Task: estimate the HSE06 result for Rb3NaPu2Se6 (space group C2/m).
Answer: theoretical smallest valence-to-conduction band separation at the same k-point 1.53 eV

Task: estimate the HSE06 result for AgNi(SO4)F (space group P-1, No. 2).
Answer: theoretical smallest valence-to-conduction band separation at the same k-point 4.88 eV

Q: What does HSE06 give for Ba2MnBr6 (space group P21/c, No. 14)?
A: The theoretical smallest valence-to-conduction band separation at the same k-point is 4.75 eV.

Task: estimate the HSE06 result for C32H22Cl2N2O4Pd (space group P-1, No. 2).
Answer: theoretical smallest valence-to-conduction band separation at the same k-point 2.96 eV and theoretical band gap in the presence of spin-orbit coupling 2.85 eV